The (100) surface of PbB2Se4 (space group I422) (14.8 Å film) was studied in DFT-LDA, where its EA equals 4.22 eV.

The (110) surface of thortveitite-type Ca2As2O7 (space group C2/m) (16.6 Å film) was studied in HISS (remark: doubtful: the cells may differ in a second way, such as a distortion that only some of them made, so their differences needn't come from the stated change), where its EA equals 1.83 eV.

Within hybrid DFT (HSE06), the Cs2Te3 (100) surface (space group Immm, #71) (4.4 Å thick layer) is found to have an EA of 2.14 eV.

Within DFT (PBEsol), the (001) surface of In2Se (space group C2/m) (12.2 Å film) is found to have an EA of 3.81 eV.

The (100) surface of BaCaGe (space group Pnma) (4.2 Å film) was studied in r2SCAN+SOC, where its EA equals 1.91 eV.

A sheet of W2Mo3S2Se8 was studied in DFT (PBEsol), where its EA equals 3.74 eV.

The (101) surface of Ge2Si (space group I41/amd) (7.7 Å film, hydrogen-capped) was studied in DFT-LDA, where its EA equals 3.47 eV.

the MgO (11-20) surface (space group P63mc, #186) (8.1 Å thick layer) was studied in hybrid DFT (HSE06), where its EA equals 2.05 eV. Measurements on MgO (Fm-3m) find an electron affinity of 1.2 eV.

the MgCd3Se3Te (11-20) surface (space group P3m1, #156) (4.4 Å thick layer) was studied in hybrid DFT (HSE06), where its EA equals 3.26 eV.

An As atom occupying a Se lattice site (site 2 of 3) in a sheet of PdSe6I2 (sublattice concentration 1/24) was studied in HSE06+D3(BJ), where its EA equals 4.71 eV.

A sheet of SnHfSe3 (space group P21/m, #11) (1L nanosheet) was studied in rVV10, where its EA equals 4.82 eV.

A sheet of In8TeS2Se5 was studied in DFT-LDA (remark: doubtful), where its EA equals 4.64 eV.

A (001) film of NaSbS2 (ca. 11 Å thick, outermost sodium exchanged for lithium) was studied in BEEF-vdW, where its EA equals 4.59 eV.

Within r2SCAN+D3(BJ), a sheet of HgBr2 (space group P-3m1) (1 layer) is found to have an EA of 4.74 eV.

Within DFT (r2SCAN), the (001) surface of K2NiF4-type Ca2SiO4 (space group I4/mmm) (11.6 Å film) is found to have an EA of 0.60 eV.

the Cs2ThI6 (0001) surface (space group P-3m1, #164) (6.8 Å thick layer) was studied in DFT (r2SCAN), where its EA equals 2.62 eV.

The (11-20) surface of SrIn2SnO6 (space group R-3) (5.5 Å film) was studied in HISS+SOC, where its EA equals 3.55 eV.

Within optB88-vdW, the Ba2Cu2Cd2S5 (100) surface (space group C2/m, #12) (13.2 Å thick layer) is found to have an EA of 2.89 eV.

Within DFT (r2SCAN), the (110) surface of YScN2 (space group I41/amd) (13.3 Å film) is found to have an EA of 2.28 eV.

the Cs2PbSn2Te4 (010) surface (space group C2/m, #12) (8.8 Å thick layer) was studied in PBEsol+D3, where its EA equals 3.46 eV.

The (11-20) surface of BaSrO2 (space group P-6m2) (3.6 Å film) was studied in hybrid DFT (HSE06), where its EA equals 1.03 eV.

Within hybrid DFT (HSE06), the Rb2CuAuCl6 (100) surface (space group I4/mmm, #139) (7.0 Å thick layer) is found to have an EA of 4.80 eV.

Within hybrid DFT (HSE06), the antifluorite K2Po (111) surface (14.3 Å thick layer) is found to have an EA of 1.61 eV.

the CdSnS2 (11-20) surface (space group P63mc, #186) (10.2 Å thick layer) was studied in hybrid DFT (HSE06), where its EA equals 3.53 eV.